Calculated properties

Crystal & Symmetry & System & Theory & Remark & Axial hyperfine parameter b of ⁹¹Zr (defined by A∥ = a + 2b) [MHz] \\
\hline
monoclinic ZrO2 & P21/c, no. 14 & Sc_Zr–Ga_Zr pair, charge -1, spin 1/2, about C1 symmetry, nucleus: Zr with 7 O at 2.05 to 2.27 Å, 3.68 Å from the atom with the most spin & PBEsol on HSE06 geometries & this charge is never the stable one; the isotropic part lacks core polarization & -0.12 \\
HfZrO4 & Pc, no. 7 & V_O–W_Hf pair, polar orthorhombic phase, Hf and Zr in alternate (001) planes, charge +1, spin 1/2, on the O site with 2 Hf and 2 Zr at a mean 2.19 Å, about C1 symmetry, nucleus: Zr with 6 O at 2.06 to 2.23 Å, 3.41 Å from the atom with the most spin & PBEsol on HSE06 geometries & hardly checked against measurements for such a metal; the isotropic part lacks core polarization & 0.83 \\